DFT results

Cd2HgS2Se (space group P3m1), neutral mercury antisite on the cadmium site (next to 4 S), 24-atom cell, from the pure elements
functional: PET-MAD-S 1.6 (machine-learned potential)
defect formation enthalpy ΔHf: 1.20 eV

Re7B3 (space group P63mc), neutral Re interstitial, 40-atom cell, B-rich
functional: PET-OMAD-S (machine-learned potential)
defect formation enthalpy ΔHf: 8.19 eV